Calculations on rhombohedral Sr<sub>2</sub>Mg<sub>3</sub>Se<sub>5</sub> (No. 166) with r2SCAN+rVV10 yield a V/N of 24.1 Å³ per atom. With r²SCAN, we obtain for orthorhombic KHf<sub>2</sub>S<sub>4</sub> (No. 62) a V/N of 21.6 Å³ per atom. Calculations on MgAuScO3 (R3m) with r²SCAN yield a V/N of 13.1 Å³ per atom. Calculations on orthorhombic RbBa<sub>2</sub>YTe<sub>4</sub> (No. 65) with r2SCAN+rVV10 yield a V/N of 40.4 Å³ per atom.